DFT results

| formula | space group | system | method | remark | mean in-plane true stress (at 14% biaxial strain) [GPa] | mean in-plane true stress (at 16% biaxial strain) [GPa] | mean in-plane true stress (at 18% biaxial strain) [GPa] | mean in-plane true stress (at 20% biaxial strain) [GPa] | mean in-plane true stress (at 22% biaxial strain) [GPa] | mean in-plane true stress (at 24% biaxial strain) [GPa] |
|---|---|---|---|---|---|---|---|---|---|---|
| NbAl3 | I4/mmm, #139 | D0₂₂, isotropic in-plane tension of (110), free to relax along the normal | GGA-PBEsol | past the first instability in r2SCAN | 23.6 | 24.2 | 24.5 | 24.5 | 24.2 | 23.8 |